r2SCAN with HSE06 band edges predicts that the AlAs(110)/PtSi interface (remark: this method failed a lab check: a barrier's change between two contacts on one III–V crystal; this method failed a lab check: a barrier's change between two nitrides or other such compounds on Si or Ge) has an electron injection barrier of 1.04 eV and a hole injection barrier of 0.96 eV.
r2SCAN with HSE06 band edges gives the α-Ga₂O₃(0001)/VRh₃ interface (remark: this method failed its lab check) an electron injection barrier of 0.94 eV and a hole injection barrier of 3.68 eV.
r2SCAN with HSE06 band edges predicts that the Si(001)/EuSi₂ interface, with segregated Sc (remark: this method failed its lab check) has an electron injection barrier of 0.41 eV and a hole injection barrier of 0.71 eV.
r2SCAN+rVV10 with HSE06 band edges predicts that a Tl(0001) coating on wurtzite-type AlN(112̄0) has an electron injection barrier of 2.70 eV.
r2SCAN+rVV10 with HSE06 band edges gives Im3̄m Na(110)/Pbca HfO₂(011) (remark: this method failed a lab check: a barrier's change between two metals on one substrate) an electron injection barrier of 1.13 eV and a hole injection barrier of 4.88 eV.
r2SCAN+rVV10 with HSE06 band edges predicts that a Bi(0001) coating on ZrO₂(101) (tetragonal zirconia type) has an electron injection barrier of 1.65 eV.
r2SCAN+rVV10 with HSE06 band edges predicts that Imm2 Cu₂GeTe₃(121)/Pnnm FeP₂(001) (remark: this method failed a lab check: a barrier's change between two metals on one substrate) has an electron injection barrier of 0.59 eV and a hole injection barrier of 1.02 eV.
r2SCAN with HSE06 band edges gives the Ge(110)/ScGa₂ interface (remark: this method failed its lab check) an electron injection barrier of 0.46 eV and a hole injection barrier of 0.19 eV.